Simulation summary

We ran SevenNet-l3i5 (machine-learned potential) on Ba3PbS2O10 (Cm) and found that its polycrystalline transverse sound velocity is 1.325 km/s and its Debye temperature from elastic constants is 169.4 K.

When Sc₃InGa₂N₆ (P2/m, no. 10) is calculated with PET-MAD-S 1.6 (machine-learned potential), the polycrystalline transverse sound velocity is 4.564 km/s and the Debye temperature from elastic constants is 680.1 K.

We ran DFT-PBE on Li₃NbTe₂S₂ (Cmm2, no. 35) and found that its polycrystalline transverse sound velocity is 1.445 km/s and its Debye temperature from elastic constants is 150.6 K.

We ran PET-OMAD-S (machine-learned potential) on Ba₂SnGe₅ (Amm2, no. 38) and found that its polycrystalline transverse sound velocity is 1.818 km/s and its Debye temperature from elastic constants is 203.9 K.

When In₃Al₂AsP₄ (Cm, no. 8) is calculated with GFN1-xTB (tight binding), the polycrystalline transverse sound velocity is 2.584 km/s and the Debye temperature from elastic constants is 298.4 K.

We ran SevenNet-l3i5 (machine-learned potential) on FeTeS (Pmn2₁, no. 31) and found that its polycrystalline transverse sound velocity is 2.669 km/s and its Debye temperature from elastic constants is 347.0 K.

When Al₆As₅P (Cm, no. 8) is calculated with PET-OMat-S (machine-learned potential), the polycrystalline transverse sound velocity is 3.465 km/s and the Debye temperature from elastic constants is 402.6 K.

When Pb₆CdHgSe₂Te₆ (Imm2, no. 44) is calculated with PET-OMat-S (machine-learned potential), the polycrystalline transverse sound velocity is 1.291 km/s and the Debye temperature from elastic constants is 131.1 K.

When Ni₂CuAg₃ (Amm2, no. 38) is calculated with MACE-MPA-0 (machine-learned potential), the polycrystalline transverse sound velocity is 2.049 km/s and the Debye temperature from elastic constants is 279.4 K.

When Sc3Al2N5 (Immm) is calculated with DFT-PBEsol, the polycrystalline transverse sound velocity is 6.157 km/s and the Debye temperature from elastic constants is 937.6 K.

We ran MACE-MPA-0+D3(BJ) (machine-learned potential) on HfZrN₂O (Cm, no. 8) and found that its polycrystalline transverse sound velocity is 3.021 km/s and its Debye temperature from elastic constants is 440.8 K.

We ran DFT-PBEsol on Cs₂AgBiI₅Br (I4mm, no. 107) and found that its polycrystalline transverse sound velocity is 1.287 km/s and its Debye temperature from elastic constants is 124.4 K.

We ran DFT-PBEsol on Al₂ScGaN₄ (Cm, no. 8) and found that its polycrystalline transverse sound velocity is 5.551 km/s and its Debye temperature from elastic constants is 869.5 K.

We ran MACE-MPA-0 (machine-learned potential) on Hf₂SnSiO₈ (I-4m2, no. 119) and found that its polycrystalline transverse sound velocity is 2.717 km/s and its Debye temperature from elastic constants is 395.8 K.

When GaBAsSb (R3m) is calculated with DFT-PBEsol, the polycrystalline transverse sound velocity is 3.183 km/s and the Debye temperature from elastic constants is 384.1 K.

We ran DFT-PBEsol on Na₃In₂CoO₆ (C2/m, no. 12) and found that its polycrystalline transverse sound velocity is 3.364 km/s and its Debye temperature from elastic constants is 494.1 K.

When Zn2SeO (Cmmm) is calculated with SevenNet-l3i5 (machine-learned potential), the polycrystalline transverse sound velocity is 2.056 km/s and the Debye temperature from elastic constants is 262.0 K.

When Ta₃Zr₂NbN₃ (Cm, no. 8) is calculated with MACE-MPA-0 (machine-learned potential), the polycrystalline transverse sound velocity is 2.841 km/s and the Debye temperature from elastic constants is 390.4 K.

We ran PET-OMat-S (machine-learned potential) on TaNb5C2N4 (Cm) and found that its polycrystalline transverse sound velocity is 4.261 km/s and its Debye temperature from elastic constants is 618.3 K.

When LaScTaNbO₈ (C2, no. 5) is calculated with DFT (LDA), the polycrystalline transverse sound velocity is 2.934 km/s and the Debye temperature from elastic constants is 430.4 K.

When Li₄Zn₄AsP₃ (P-43m, no. 215) is calculated with PET-OMAD-S (machine-learned potential), the polycrystalline transverse sound velocity is 3.509 km/s and the Debye temperature from elastic constants is 461.1 K.

We ran SevenNet-l3i5 (machine-learned potential) on ZnCdRh4O8 (F-43m) and found that its polycrystalline transverse sound velocity is 2.047 km/s and its Debye temperature from elastic constants is 300.3 K.

When SnSi₃GeC₃ (Cm, no. 8) is calculated with PET-MAD-S 1.6 (machine-learned potential), the polycrystalline transverse sound velocity is 4.572 km/s and the Debye temperature from elastic constants is 623.7 K.

We ran PET-OMat-S (machine-learned potential) on Ti₂TaNi₂PdGe₃ (Amm2, no. 38) and found that its polycrystalline transverse sound velocity is 2.748 km/s and its Debye temperature from elastic constants is 373.4 K.